Calculated properties

Within TASK, Al$_2$As$_5$In$_4$N (space group P3m1, no. 156) (pressure: 1.5 GPa) (remark: doubtful: so small a gap may close between the k-points) is found to have an onset of the high-absorption region (α ≥ 10/μm) of 2.781 eV, a spectral reflectance at 589 nm of 25.53 %, a refractive index n (λ = 589 nm) of 3.023, a k at 589 nm of 0.229, a refractive index n (λ = 193 nm) of 1.948 and a k at 193 nm of 2.418.

B$_{13}$O$_2$ (space group R$\bar{3}$m, no. 166) was studied in MACE-MPA-0 (machine-learned potential) (remark: doubtful: it relaxed to a cell whose proportions differ from the given one's by over 8%), where its heat of formation equals -0.34 eV atom⁻¹.

Within PET-OMat-S (machine-learned potential), BaNa$_2$Se$_4$Si (space group I$\bar{4}$2m, no. 121) is found to have a volume of 29.0 Å3/atom.

Within r²SCAN, Cd$_3$Cl$_3$P (space group Pm, no. 6) is found to have a m$_h$* (harmonic average over directions) of 0.382 m_e, a G$_{VRH}$ of 6.44 GPa, a VRH Young's modulus of 16.78 GPa, a Hill-averaged Poisson ratio of 0.302 and an aggregate compressional wave velocity V$_P$ of 2.467 km/s.